{"compound": "Ti₅NbAl₂C₄", "space_group": "P3m1, No. 156", "system": "neutral vacant Al site (next to 6 Al and 6 Ti), 48 atoms per supercell", "method": "r2SCAN meta-GGA", "N(E) within ~0.4 eV of EF [states/eV per atom]": 0.386}
{"compound": "ZrPd₃Ge₂", "space_group": "Pmc2₁, No. 26", "method": "r2SCAN meta-GGA", "N(E) within ~0.4 eV of EF [states/eV per atom]": 0.530}